Simulation summary

| formula | space group | system | method | remark | result |
|---|---|---|---|---|---|
| Mg-Y-Ir-Zn compound Mg3Y3IrZn2 | P31m | V_Zn× defect, 27-atom supercell | r²SCAN | - | mean outward NN displacement Δr around the defect 0.009 angstrom; maximum displacement of a host atom from its unrelaxed position 0.094 angstrom |
| cesium silver iodide (Cs3Ag2I) | C2/c | - | SevenNet-l3i5 (machine-learned potential) | - | formation enthalpy -0.48 eV atom⁻¹ |
| WMoRu5Ag | Amm2 | - | r²SCAN+D3(BJ)-ATM | - | DOS within ~0.4 eV of EF 0.725 states/eV per atom |
| magnesium zinc oxide (Mg5ZnO6) | P-3m1 | V_O× defect (site 3 of 3), 48-atom cell, μi = μi(pure element) | HSE06 | doubtful: it includes the strain energy of another functional's geometry | defect formation enthalpy ΔHf 5.53 eV |
| uranium copper phosphide (UCu2P2) | P-3m1 | (11-20)-oriented surface, t_film = 5.8 Å | LDA | - | net spin moment 0.40 μB per atom |
| strontium mercury oxide (SrHgO2) | R-3m | Bi_Hg defect, substituted fraction x = 1/7 | MS1 | - | net spin magnetization integrated over the cell 0.999 Bohr magnetons; maximum spin magnetic moment on a single atom 0.275 Bohr magnetons |
| Sc6TeO12 | R-3 | Ti substituting for Sc, 1 in 12 | PBEsol | doubtful: the cell isn't fully relaxed | net spin magnetization integrated over the cell 1 Bohr magnetons; maximum spin magnetic moment on a single atom 0.144 Bohr magnetons |
| Nb2V2C3 | C2/m | (001) surface, 14.9 Å film | r²SCAN+SOC | - | DOS within ~0.2 eV of EF 0.506 states/eV per atom |